crystal; case; method; remark; Arrhenius activation energy of molecular desorption at 250 °C [eV]; log10 of the pre-exponential factor for molecular desorption in s⁻¹ at 250 °C; log10 of the rate constant for non-dissociative desorption in s⁻¹ at 150 °C; log10 of the rate constant for non-dissociative desorption in s⁻¹ at 250 °C; log10 of the rate constant for non-dissociative desorption in s⁻¹ at 350 °C; log10 of the rate constant for non-dissociative desorption in s⁻¹ at 450 °C
amorphous HfO2 with 6.7 OH/nm²; pentanenitrile adsorbed, in-plane cell area 1.19 nm²; transition-state theory on r2SCAN+rVV10; "not checked against measurements; one patch of a glass that a learned potential made"; 1.07; 17.8; 5.0; 7.5; 9.1; 10.3